First-principles data

Task: estimate the r²SCAN result for Li3Cu5GaGe3 [Imm2].
Answer: net moment 0.00 μB/atom

Q: What does HSE give for GeO2 [P2/m]?
A: The computed least direct gap is 3.84 eV.
As measured, GeO2 (rutile, P42/mnm) has a band gap of 4.6 eV.

Q: What does GGA-PBE give for Li2Al [Cmcm]?
A: The computed band gap is 0.00 eV.

Q: What does HSE give for Mg2HgF6 [C2/m]?
A: The computed least direct gap is 4.68 eV and the density is 4.99 g/cm³.

Task: estimate the rev-vdW-DF2 result for BeSbO2F [P21].
Answer: net moment 0.00 μB/atom

Q: What does r²SCAN give for Ba3Zr2Os2O12 [P63/mmc]?
A: The net moment is 0.00 μB/atom.

Q: What does DD-r2SCANH with spin-orbit coupling give for SO3I2Cl [C2/m]?
A: The excess of the least direct gap over the band gap by DD-r2SCANH is 0.14 eV.

Q: What does r²SCAN give for Gd2Au2In [P4/mbm] (remark: the magnetic order is undecided)?
A: The largest atomic moment is 7.11 μB, the magnetisation is 1.44 T, the size of the spin polarisation at Fermi level is 19 % and the lead of parallel spins over the best other order is 3 meV per magnetic atom.

Q: What does r2SCAN+rVV10 give for Hf9S [P-6m2]?
A: The energy of formation is -0.33 eV/atom.

Task: estimate the r2SCAN+rVV10 result for NaNbV2O8 [P21].
Answer: energy of formation -2.62 eV/atom

Task: estimate the r²SCAN result for Ti3Rh3As2Te [Imm2].
Answer: net moment 0.11 μB/atom

Task: estimate the diffusion Monte Carlo on cohesion (with LDA's fixed nodes, against r2SCAN+rVV10) result for Sc2Se3 [C2/m].
Answer: correction by diffusion Monte Carlo to the cohesive energy -0.20 eV per atom

Task: estimate the r2SCAN+U result for Cs2CoO3 [Cmce].
Answer: largest atomic moment 2.84 μB, magnetisation 0.00 T and lead of parallel spins over the best other order -242 meV per magnetic atom

Q: What does r2SCAN+rVV10 give for Cs2PoF6 [Fm-3m]?
A: The volume is 21.7 Å³/atom.

Task: estimate the r²SCAN result for Na3AuTe2 [R-3c].
Answer: volume 31.2 Å³/atom

Task: estimate the HSE result for Na2Tl10O5I2 [C2/m].
Answer: computed band gap 1.27 eV